| Crystal | Space group | Case | Functional | Calculated bandgap energy [eV] |
|---|---|---|---|---|
| CsAgSnCl6 | P312 | +2.25% shear strain between [11-20] and [1-100] | evGW0@r2SCAN | 4.99 |